Calculated properties

crystal, symmetry, theory, ΔEf [eV/atom], observed
monoclinic In4(P2S6)3, "P21/c, monoclinic", HSE06, -0.4, -
brannerite-type MgV2O6, -, "PET-OMATPES (a learned potential that was trained on r2SCAN), at its own relaxed structure and not DFT's", -2.6, formation enthalpy -2200.5 kJ/mol (298 K)
orthorhombic SrMgSnSe4, "Fdd2, orthorhombic", PBE, -1.1, -
alpha-NaSbS2, -, vdW-DF-cx, -0.7, -
cubic CeN, "Fm-3m, cubic", r2SCAN0, -1.7, formation enthalpy -1.7 eV/atom (298 K)
AlB2-type HfB2, "P6/mmm, hexagonal", optB86b-vdW, -1.0, formation enthalpy -80 kcal/mol (298 K)
Li2ZnGe, F-43m, revPBE, -0.3, -
CeRh3, Pm-3m, revPBE+D3, -0.6, -